DFT results

- Al$_2$FeMn, (110)-oriented film, ca. 8 Å thick, outermost iron exchanged for chromium: DFT (PBEsol) vacuum work function 4.63 eV
- tetragonal Ni$_8$Ti (100) surface (#139), 14.9 Å thick film: r2SCAN meta-GGA ⟨d$_{NN}$⟩ 2.448 Å, geometric slab thickness excluding atomic radii 13.60 Å, minimum atomic pair distance r$_{min}$ 2.391 Å
- Sc2FeAl4Ge2 (I4/mmm): DFT (PBEsol) lowest zone-centre optic mode frequency (negative when imaginary) 93.66 1/cm
- rhombohedral Hf$_4$CaS$_8$ (#166), Cr$_{\mathrm{Hf}}$ defect (site 1 of 2), 1/8 substitution: PBEsol+DMFT largest screened d-shell local moment in the paramagnetic phase 3.666 μB, maximum equal-time d-shell moment 3.796 μB
- monoclinic V$_8$NbHf$_3$ (#8), H$_{\mathrm{i}}$ (q = 0) defect, 36-atom supercell, referenced to the pure elements: DFT (PBEsol) (remark: doubtful: it relaxed to a cell whose proportions differ from the given one's by over 8%) ΔE$_f$ -0.92 eV
- In3AlP2As2 (C2), neutral Cu interstitial, 32-atom cell: r2SCAN meta-GGA computed widest band gap in the vicinity of the Fermi level 0.960 eV, computed energy gap between occupied and unoccupied states 0.000 eV
- Cu3AgZn2Zr2Se8 (C2): HSE06 hybrid DFT median photon energy hν for optical transitions 4.552 eV
- tetragonal Ni$_2$PtCo$_3$Fe$_4$ (110) surface (#99), 8.0 Å thick film: DFT (PBEsol) vacuum work function 5.03 eV